Simulation summary

SrAuGa6(001) (space group P4/mmm), slab: large
functional: BEEF-vdW, on RPBE's structures
remark: relaxed again to a volume 8% larger than its try's
ΔE_ads of O* (DFT, BEEF-vdW): -1.00 eV